Compound; System; Method; Remark; Result
O vacancy in amorphous In–Ga–Zn–O with a cation ratio In:Ga:Zn of 1:3:2; mean for O sites in Ga1Zn2 coordination; r²SCAN; "a learned potential made the glass; not checked against measurements"; energy relative to the average O site, charge +2 -0.03 eV
low-density amorphous InGaZnO4 (5.24 g/cm³) with an O vacancy; mean value for oxygen positions surrounded by 1 In, 1 Ga and 1 Zn; r²SCAN; "a learned potential made the glass; not checked against measurements"; energy relative to the average O site, charge +2 0.05 eV
O vacancy in amorphous Ga–Zn–O with a cation ratio Ga:Zn of 1:1; avg. over O positions bonded to 3 Zn; r²SCAN; "a learned potential made the glass; not checked against measurements"; energy relative to the average O site, charge +2 -0.42 eV
O vacancy in amorphous In–Ga–Zn–O with a cation ratio In:Ga:Zn of 3:1:2; mean for O sites in In2Zn1 coordination; r²SCAN; "a learned potential made the glass; not checked against measurements"; energy relative to the average O site, charge +2 -0.11 eV
an O vacancy in amorphous In-Zn oxide (In:Zn = 1:2); mean over O sites bonded to 3 In + 2 Zn; r²SCAN; "a learned potential made the glass; not checked against measurements"; energy relative to the average O site, charge +2 -0.18 eV
hydrogen interstitial defect in amorphous In-Ga-Zn oxide of metal composition In:Ga:Zn = 2:3:1; mean for O sites in In2Zn1 coordination; r²SCAN; "a learned potential made the glass; not checked against measurements"; energy relative to the average O site, charge +1 -0.31 eV
interstitial H in amorphous In-Ga-Zn oxide (In:Ga:Zn = 1:4:1); mean over O sites bonded to 3 Ga + 1 Zn; r²SCAN; "a learned potential made the glass; not checked against measurements"; energy relative to the average O site, charge +1 0.28 eV
O vacancy in amorphous In–Ga–Zn–O with a cation ratio In:Ga:Zn of 2:1:3; avg. over O positions bonded to 4 In; r²SCAN; "a learned potential made the glass; not checked against measurements"; energy relative to the average O site, charge +2 -0.01 eV
an O vacancy in amorphous In-Ga-Zn oxide (In:Ga:Zn = 2:1:2); mean over O sites bonded to 3 In; r²SCAN; "a learned potential made the glass; not checked against measurements"; energy relative to the average O site, charge +2 -0.06 eV
H at an interstitial site in amorphous In-Zn oxide (In:Zn = 1:1 at. ratio); avg. over O positions bonded to 3 In; r²SCAN; "a learned potential made the glass; not checked against measurements"; energy relative to the average O site, charge +1 -0.17 eV
interstitial H in amorphous In-Ga-Zn oxide (In:Ga:Zn = 2:1:1); mean over O sites bonded to 1 In + 1 Ga + 2 Zn; r²SCAN; "a learned potential made the glass; not checked against measurements"; energy relative to the average O site, charge +1 -0.04 eV
H at an interstitial site in amorphous In-Zn oxide (In:Zn = 2:1 at. ratio); mean for O sites in In3Zn1 coordination; r²SCAN; "a learned potential made the glass; not checked against measurements"; energy relative to the average O site, charge +1 0.08 eV
an O vacancy in amorphous Ga2O3; mean over O sites bonded to 2 Ga; r²SCAN; "a learned potential made the glass; not checked against measurements"; energy relative to the average O site, charge +2 -0.22 eV
an O vacancy in amorphous In-Ga-Zn oxide (In:Ga:Zn = 3:1:1); mean over O sites bonded to 3 In + 1 Zn; r²SCAN; "a learned potential made the glass; not checked against measurements"; energy relative to the average O site, charge +2 0.00 eV
hydrogen interstitial defect in amorphous In-Ga-Zn oxide of metal composition In:Ga:Zn = 4:1:1; mean value for oxygen positions surrounded by 1 In, 2 Ga and 1 Zn; r²SCAN; "a learned potential made the glass; not checked against measurements"; energy relative to the average O site, charge +1 0.23 eV
O vacancy in amorphous In–Ga–O with a cation ratio In:Ga of 1:2; avg. over O positions bonded to 2 Ga; r²SCAN; "a learned potential made the glass; not checked against measurements"; energy relative to the average O site, charge +2 -0.40 eV